Simulation summary

compound	symmetry	system	theory	result
Ag3TaSe4	P-43m	temperature: 900, bands: hse06, carriers: electrons, doping: 19	AMSET without the carriers' screening of phonons (r²SCAN's bands fitted to HSE06's, with spin-orbit coupling)	Seebeck coefficient calculated with AMSET at 900 K and an electron concentration of 10¹⁹ cm⁻³ -546 μV K⁻¹; (S²σ)_max (n-type, T = 900 K, AMSET) 8.3 μW/(cm K²); AMSET power factor at 900 K and optimal electron doping along the most favourable axis 8.3 μW/(cm K²); AMSET peak σS² along the most favourable axis divided by σS² along the least favourable axis at equal n-type doping and 900 K 1.0; maximum n-type thermoelectric figure of merit at 900 K for an assumed κL 0.66
rhombohedral Rh3GaO6	R3, No. 146	temperature: 900, bands: hse06, carriers: electrons, doping: 19	AMSET without the carriers' screening of phonons (r²SCAN's bands fitted to HSE06's, with spin-orbit coupling)	Seebeck coefficient calculated with AMSET at 900 K and an electron concentration of 10¹⁹ cm⁻³ -640 μV K⁻¹; (S²σ)_max (n-type, T = 900 K, AMSET) 20.6 μW/(cm K²); AMSET power factor at 900 K and optimal electron doping along the most favourable axis 21.5 μW/(cm K²); AMSET peak σS² along the most favourable axis divided by σS² along the least favourable axis at equal n-type doping and 900 K 1.1; maximum n-type thermoelectric figure of merit at 900 K for an assumed κL 1.28
orthorhombic LaAsS	Pnma, No. 62	temperature: 900, bands: hse06, carriers: electrons, doping: 19	AMSET without the carriers' screening of phonons (r²SCAN's bands fitted to HSE06's, with spin-orbit coupling)	Seebeck coefficient calculated with AMSET at 900 K and an electron concentration of 10¹⁹ cm⁻³ -387 μV K⁻¹; (S²σ)_max (n-type, T = 900 K, AMSET) 28.8 μW/(cm K²); AMSET power factor at 900 K and optimal electron doping along the most favourable axis 66.1 μW/(cm K²); AMSET peak σS² along the most favourable axis divided by σS² along the least favourable axis at equal n-type doping and 900 K 15.4; maximum n-type thermoelectric figure of merit at 900 K for an assumed κL 1.30
cubic MoYBaKO6	F-43m, No. 216	temperature: 900, bands: hse06, carriers: electrons, doping: 19	AMSET without the carriers' screening of phonons (r²SCAN's bands fitted to HSE06's, with spin-orbit coupling)	Seebeck coefficient calculated with AMSET at 900 K and an electron concentration of 10¹⁹ cm⁻³ -523 μV K⁻¹; (S²σ)_max (n-type, T = 900 K, AMSET) 9.0 μW/(cm K²); AMSET power factor at 900 K and optimal electron doping along the most favourable axis 9.0 μW/(cm K²); AMSET peak σS² along the most favourable axis divided by σS² along the least favourable axis at equal n-type doping and 900 K 1.0; maximum n-type thermoelectric figure of merit at 900 K for an assumed κL 0.58
wulfenite (PbMoO4)	I41/a	temperature: 900, bands: hse06, carriers: electrons, doping: 19	AMSET without the carriers' screening of phonons (r²SCAN's bands fitted to HSE06's, with spin-orbit coupling)	Seebeck coefficient calculated with AMSET at 900 K and an electron concentration of 10¹⁹ cm⁻³ -547 μV K⁻¹; (S²σ)_max (n-type, T = 900 K, AMSET) 4.6 μW/(cm K²); AMSET power factor at 900 K and optimal electron doping along the most favourable axis 6.5 μW/(cm K²); AMSET peak σS² along the most favourable axis divided by σS² along the least favourable axis at equal n-type doping and 900 K 7.1; maximum n-type thermoelectric figure of merit at 900 K for an assumed κL 0.37
monoclinic ZnCu2SiTeS3	Cm, No. 8	-	AMSET without the carriers' screening of phonons (r²SCAN's bands fitted to HSE06's, with spin-orbit coupling)	Seebeck coefficient calculated with AMSET at 900 K and an electron concentration of 10¹⁹ cm⁻³ -322 μV K⁻¹; polar optical phonon scattering rate of electrons in the pure crystal at 900 K 98.7 per ps
cubic Sc2O3	Ia-3	temperature: 900, bands: hse06, carriers: electrons, doping: 19	AMSET without the carriers' screening of phonons (r²SCAN's bands fitted to HSE06's, with spin-orbit coupling)	Seebeck coefficient calculated with AMSET at 900 K and an electron concentration of 10¹⁹ cm⁻³ -421 μV K⁻¹; (S²σ)_max (n-type, T = 900 K, AMSET) 4.2 μW/(cm K²); AMSET power factor at 900 K and optimal electron doping along the most favourable axis 4.2 μW/(cm K²); AMSET peak σS² along the most favourable axis divided by σS² along the least favourable axis at equal n-type doping and 900 K 1.0; maximum n-type thermoelectric figure of merit at 900 K for an assumed κL 0.31
orthorhombic GaBa3N3	Pnma, No. 62	temperature: 900, bands: hse06, carriers: electrons, doping: 19	AMSET without the carriers' screening of phonons (r²SCAN's bands fitted to HSE06's, with spin-orbit coupling)	Seebeck coefficient calculated with AMSET at 900 K and an electron concentration of 10¹⁹ cm⁻³ -301 μV K⁻¹; (S²σ)_max (n-type, T = 900 K, AMSET) 3.0 μW/(cm K²); AMSET power factor at 900 K and optimal electron doping along the most favourable axis 4.0 μW/(cm K²); AMSET peak σS² along the most favourable axis divided by σS² along the least favourable axis at equal n-type doping and 900 K 2.0; maximum n-type thermoelectric figure of merit at 900 K for an assumed κL 0.23
β-PtI2	P21/c	-	AMSET without the carriers' screening of phonons (r²SCAN's bands fitted to HSE06's, with spin-orbit coupling)	Seebeck coefficient calculated with AMSET at 900 K and an electron concentration of 10¹⁹ cm⁻³ -543 μV K⁻¹; polar optical phonon scattering rate of electrons in the pure crystal at 900 K 102.1 per ps
monoclinic Au2ZnO4	C2/m, No. 12	temperature: 900, bands: hse06, carriers: electrons, doping: 19	AMSET without the carriers' screening of phonons (r²SCAN's bands fitted to HSE06's, with spin-orbit coupling)	Seebeck coefficient calculated with AMSET at 900 K and an electron concentration of 10¹⁹ cm⁻³ -505 μV K⁻¹; (S²σ)_max (n-type, T = 900 K, AMSET) 7.1 μW/(cm K²); AMSET power factor at 900 K and optimal electron doping along the most favourable axis 10.2 μW/(cm K²); AMSET peak σS² along the most favourable axis divided by σS² along the least favourable axis at equal n-type doping and 900 K 2.6; maximum n-type thermoelectric figure of merit at 900 K for an assumed κL 0.53
Pb3(AsO4)2	P21/c	temperature: 900, bands: hse06, carriers: electrons, doping: 19	AMSET without the carriers' screening of phonons (r²SCAN's bands fitted to HSE06's, with spin-orbit coupling)	Seebeck coefficient calculated with AMSET at 900 K and an electron concentration of 10¹⁹ cm⁻³ -598 μV K⁻¹; (S²σ)_max (n-type, T = 900 K, AMSET) 2.0 μW/(cm K²); AMSET power factor at 900 K and optimal electron doping along the most favourable axis 3.4 μW/(cm K²); AMSET peak σS² along the most favourable axis divided by σS² along the least favourable axis at equal n-type doping and 900 K 3.6; maximum n-type thermoelectric figure of merit at 900 K for an assumed κL 0.17
rhombohedral Lu2GeI2	R-3m, No. 166	temperature: 900, bands: hse06, carriers: electrons, doping: 19	AMSET without the carriers' screening of phonons (r²SCAN's bands fitted to HSE06's, with spin-orbit coupling)	Seebeck coefficient calculated with AMSET at 900 K and an electron concentration of 10¹⁹ cm⁻³ -354 μV K⁻¹; (S²σ)_max (n-type, T = 900 K, AMSET) 32.4 μW/(cm K²); AMSET power factor at 900 K and optimal electron doping along the most favourable axis 48.4 μW/(cm K²); AMSET peak σS² along the most favourable axis divided by σS² along the least favourable axis at equal n-type doping and 900 K 165.9; maximum n-type thermoelectric figure of merit at 900 K for an assumed κL 1.50
monoclinic W3Te4Se2	C2/c, No. 15	temperature: 900, bands: hse06, carriers: electrons, doping: 19	AMSET without the carriers' screening of phonons (r²SCAN's bands fitted to HSE06's, with spin-orbit coupling)	Seebeck coefficient calculated with AMSET at 900 K and an electron concentration of 10¹⁹ cm⁻³ -524 μV K⁻¹
trigonal ZnCuYAsP	P3m1, No. 156	temperature: 900, bands: hse06, carriers: electrons, doping: 19	AMSET without the carriers' screening of phonons (r²SCAN's bands fitted to HSE06's, with spin-orbit coupling)	Seebeck coefficient calculated with AMSET at 900 K and an electron concentration of 10¹⁹ cm⁻³ -133 μV K⁻¹; (S²σ)_max (n-type, T = 900 K, AMSET) 64.8 μW/(cm K²); AMSET power factor at 900 K and optimal electron doping along the most favourable axis 95.3 μW/(cm K²); AMSET peak σS² along the most favourable axis divided by σS² along the least favourable axis at equal n-type doping and 900 K 11.5; maximum n-type thermoelectric figure of merit at 900 K for an assumed κL 1.61
demicheleite-(I) (BiSI)	-	temperature: 900, bands: hse06, carriers: electrons, doping: 19	AMSET without the carriers' screening of phonons (r²SCAN's bands fitted to HSE06's, with spin-orbit coupling)	Seebeck coefficient calculated with AMSET at 900 K and an electron concentration of 10¹⁹ cm⁻³ -466 μV K⁻¹; (S²σ)_max (n-type, T = 900 K, AMSET) 3.7 μW/(cm K²); AMSET power factor at 900 K and optimal electron doping along the most favourable axis 8.5 μW/(cm K²); AMSET peak σS² along the most favourable axis divided by σS² along the least favourable axis at equal n-type doping and 900 K 11.5; maximum n-type thermoelectric figure of merit at 900 K for an assumed κL 0.30
tetragonal Bi8Sn2CuRh9Zr10	P-4, No. 81	temperature: 900, bands: hse06, carriers: electrons, doping: 19	AMSET without the carriers' screening of phonons (r²SCAN's bands fitted to HSE06's, with spin-orbit coupling)	Seebeck coefficient calculated with AMSET at 900 K and an electron concentration of 10¹⁹ cm⁻³ -481 μV K⁻¹; (S²σ)_max (n-type, T = 900 K, AMSET) 16.8 μW/(cm K²); AMSET power factor at 900 K and optimal electron doping along the most favourable axis 36.6 μW/(cm K²); AMSET peak σS² along the most favourable axis divided by σS² along the least favourable axis at equal n-type doping and 900 K 5.2; maximum n-type thermoelectric figure of merit at 900 K for an assumed κL 1.00
trigonal ScAgTe2	P3m1, No. 156	temperature: 900, bands: hse06, carriers: electrons, doping: 19	AMSET without the carriers' screening of phonons (r²SCAN's bands fitted to HSE06's, with spin-orbit coupling)	Seebeck coefficient calculated with AMSET at 900 K and an electron concentration of 10¹⁹ cm⁻³ -534 μV K⁻¹; (S²σ)_max (n-type, T = 900 K, AMSET) 21.4 μW/(cm K²); AMSET power factor at 900 K and optimal electron doping along the most favourable axis 29.2 μW/(cm K²); AMSET peak σS² along the most favourable axis divided by σS² along the least favourable axis at equal n-type doping and 900 K 4.9; maximum n-type thermoelectric figure of merit at 900 K for an assumed κL 1.16
monoclinic ordered KIn0.5Ga0.5Sn2	P21, No. 4	-	AMSET without the carriers' screening of phonons (r²SCAN's bands fitted to HSE06's, with spin-orbit coupling)	Seebeck coefficient calculated with AMSET at 900 K and an electron concentration of 10¹⁹ cm⁻³ -301 μV K⁻¹; polar optical phonon scattering rate of electrons in the pure crystal at 900 K 15.6 per ps; polar optical phonon (POP) fraction of intrinsic electron scattering at 900 K 81 %; electrical conductivity at an electron concentration of 10¹⁹ cm⁻³ and 900 K (AMSET) 623 S/cm
rhombohedral TiCu4Se4	R3m, No. 160	temperature: 900, bands: hse06, carriers: electrons, doping: 19	AMSET without the carriers' screening of phonons (r²SCAN's bands fitted to HSE06's, with spin-orbit coupling)	Seebeck coefficient calculated with AMSET at 900 K and an electron concentration of 10¹⁹ cm⁻³ -293 μV K⁻¹; (S²σ)_max (n-type, T = 900 K, AMSET) 17.7 μW/(cm K²); AMSET power factor at 900 K and optimal electron doping along the most favourable axis 20.0 μW/(cm K²); AMSET peak σS² along the most favourable axis divided by σS² along the least favourable axis at equal n-type doping and 900 K 1.2; maximum n-type thermoelectric figure of merit at 900 K for an assumed κL 0.94